Simulation summary

Compound  Case  Functional  Workfunction [eV]
Cu  (001)-oriented slab, about 11 Å thick, with Au for the outermost Cu  PBE+D3(BJ)  5.0